First-principles data

Formula, Symmetry, Functional, Enthalpy of formation [eV/atom]
monoclinic Ag1 Ca2 Se4 Y1, "P2/m, #10", DFT (LDA), -1.61